First-principles data

According to r²SCAN, Ta₆NbW₅ (Immm) has a reflectance (450 nm) of 49 %, a reflectance (550 nm) of 47 %, a reflectance (633 nm) of 53 % and a reflectance (650 nm) of 55 %. At the r²SCAN level, Mg₆In₅Ga (Cmmm) shows a reflectance (450 nm) of 82 %, a reflectance (550 nm) of 83 %, a reflectance (633 nm) of 77 % and a reflectance (650 nm) of 75 %. According to r²SCAN, Ba₂Rh₃ (Cmce) has a reflectance (450 nm) of 50 %, a reflectance (550 nm) of 53 %, a reflectance (633 nm) of 56 % and a reflectance (650 nm) of 57 %. According to r²SCAN, Nb₃InC (Cmcm) has a reflectance (450 nm) of 51 %, a reflectance (550 nm) of 50 %, a reflectance (633 nm) of 53 % and a reflectance (650 nm) of 54 %. At the r²SCAN level, SrIrCuSi₂ (I4̄m2) shows a reflectance (450 nm) of 32 %, a reflectance (550 nm) of 34 %, a reflectance (633 nm) of 59 % and a reflectance (650 nm) of 63 %. According to r²SCAN, V2Ni6Ir (C2/m) has a reflectance (450 nm) of 69 %, a reflectance (550 nm) of 69 %, a reflectance (633 nm) of 68 % and a reflectance (650 nm) of 68 %. At the r²SCAN level, CaAg3Al3 (P21/m) shows a reflectance (450 nm) of 68 %, a reflectance (550 nm) of 67 %, a reflectance (633 nm) of 64 % and a reflectance (650 nm) of 63 %. At the r²SCAN level, Hf2TaVGe2 (Immm) shows a reflectance (450 nm) of 48 %, a reflectance (550 nm) of 53 %, a reflectance (633 nm) of 56 % and a reflectance (650 nm) of 56 %. According to r²SCAN, CeRh2Si (Cmcm) has a reflectance (450 nm) of 55 %, a reflectance (550 nm) of 54 %, a reflectance (633 nm) of 53 % and a reflectance (650 nm) of 53 %. According to r²SCAN, Mg₆AuIn₂ (P6̄2m) has a reflectance (450 nm) of 79 %, a reflectance (550 nm) of 77 %, a reflectance (633 nm) of 78 % and a reflectance (650 nm) of 79 %. According to r²SCAN, Sc₂Os₅B₄ (Pbam) has a reflectance (450 nm) of 50 %, a reflectance (550 nm) of 50 %, a reflectance (633 nm) of 49 % and a reflectance (650 nm) of 49 %. According to r2SCAN+rVV10, La₈NSe₄S₃ (R3̄m) has a reflectance (450 nm) of 15 %, a reflectance (550 nm) of 11 %, a reflectance (633 nm) of 46 % and a reflectance (650 nm) of 52 %. At the r²SCAN level, Y₄Mg₃Cu₂ (C2/m) shows a reflectance (450 nm) of 47 %, a reflectance (550 nm) of 53 %, a reflectance (633 nm) of 56 % and a reflectance (650 nm) of 57 %. At the r²SCAN level, ScNi₈ (I4/mmm) shows a reflectance (450 nm) of 58 %, a reflectance (550 nm) of 62 %, a reflectance (633 nm) of 62 % and a reflectance (650 nm) of 62 %. According to r²SCAN, CaLaNi₄Ge₄ (P4/mmm) has a reflectance (450 nm) of 42 %, a reflectance (550 nm) of 41 %, a reflectance (633 nm) of 41 % and a reflectance (650 nm) of 41 %. At the r²SCAN level, LaYRhCu (Amm2) shows a reflectance (450 nm) of 50 %, a reflectance (550 nm) of 49 %, a reflectance (633 nm) of 55 % and a reflectance (650 nm) of 55 %. According to r²SCAN, ordered Sr₀.₂Ca₀.₈Sn₃ (P4/mmm) has a reflectance (450 nm) of 81 %, a reflectance (550 nm) of 85 %, a reflectance (633 nm) of 84 % and a reflectance (650 nm) of 83 %. According to r²SCAN, ordered AcMg₀.₇₅Cd₀.₂₅ (P4/mmm) has a reflectance (450 nm) of 64 %, a reflectance (550 nm) of 63 %, a reflectance (633 nm) of 63 % and a reflectance (650 nm) of 63 %. At the r²SCAN level, BaPdSi₂ (Pmmn) shows a reflectance (450 nm) of 41 %, a reflectance (550 nm) of 41 %, a reflectance (633 nm) of 41 % and a reflectance (650 nm) of 41 %. At the r2SCAN+rVV10 level, LaScC (Pmmn) shows a reflectance (450 nm) of 40 %, a reflectance (550 nm) of 42 %, a reflectance (633 nm) of 40 % and a reflectance (650 nm) of 40 %. At the r²SCAN level, Ni2AuZn4 (I4/mmm) shows a reflectance (450 nm) of 55 %, a reflectance (550 nm) of 55 %, a reflectance (633 nm) of 64 % and a reflectance (650 nm) of 66 %. According to r²SCAN, SrLa3Pt8 (R3m) has a reflectance (450 nm) of 51 %, a reflectance (550 nm) of 53 %, a reflectance (633 nm) of 60 % and a reflectance (650 nm) of 61 %. At the r²SCAN level, Ti₄AuGaN₂ (P6̄m2) shows a reflectance (450 nm) of 53 %, a reflectance (550 nm) of 53 %, a reflectance (633 nm) of 53 % and a reflectance (650 nm) of 55 %. At the r²SCAN level, LaNiRhSnAs (P4/nmm) shows a reflectance (450 nm) of 41 %, a reflectance (550 nm) of 43 %, a reflectance (633 nm) of 45 % and a reflectance (650 nm) of 46 %. At the r²SCAN level, Hf₂TaCo (P4/mmm) shows a reflectance (450 nm) of 49 %, a reflectance (550 nm) of 56 %, a reflectance (633 nm) of 62 % and a reflectance (650 nm) of 62 %. According to r²SCAN, ordered Ba₂.₅Ca₀.₅Mg₂ (P4/mmm) has a reflectance (450 nm) of 50 %, a reflectance (550 nm) of 53 %, a reflectance (633 nm) of 48 % and a reflectance (650 nm) of 47 %. At the r²SCAN level, Ni4GaSn (Pmc21) shows a reflectance (450 nm) of 43 %, a reflectance (550 nm) of 53 %, a reflectance (633 nm) of 59 % and a reflectance (650 nm) of 60 %. According to r²SCAN, PrNi₂Ge₂ (I4/mmm) has a reflectance (450 nm) of 40 %, a reflectance (550 nm) of 37 %, a reflectance (633 nm) of 38 % and a reflectance (650 nm) of 38 %. At the r²SCAN level, MgZr₂Rh (P4mm) shows a reflectance (450 nm) of 52 %, a reflectance (550 nm) of 57 %, a reflectance (633 nm) of 55 % and a reflectance (650 nm) of 57 %. According to r²SCAN, LaCu₂Ge₂ (P4/nmm) has a reflectance (450 nm) of 49 %, a reflectance (550 nm) of 49 %, a reflectance (633 nm) of 51 % and a reflectance (650 nm) of 51 %. According to r²SCAN, CuAu₂GeSe₄ (I4̄) has a reflectance (450 nm) of 30 %, a reflectance (550 nm) of 22 %, a reflectance (633 nm) of 26 % and a reflectance (650 nm) of 28 %. At the r²SCAN level, La₂MgPd₃As₄ (P4̄m2) shows a reflectance (450 nm) of 45 %, a reflectance (550 nm) of 45 %, a reflectance (633 nm) of 44 % and a reflectance (650 nm) of 43 %.